We ran transition-state theory on HSE06-D3(BJ)//r2SCAN+rVV10 on PCl3 adsorbed on dried amorphous SiO2, with strained, exposed Si and 1.4 free OH per nm² (1.45 nm² cell) (remark: not checked against measurements; one patch of a glass that a learned potential made; the slab has a lower form) and found that its Arrhenius activation energy of molecular desorption at 250 °C is 0.61 eV, its log10(k_des/s⁻¹) for molecular desorption at 150 °C is 8.7, its log10(k_des/s⁻¹) for molecular desorption at 250 °C is 10.1, its log10(k_des/s⁻¹) for molecular desorption at 350 °C is 11.1 and its log10(k_des/s⁻¹) for molecular desorption at 450 °C is 11.7.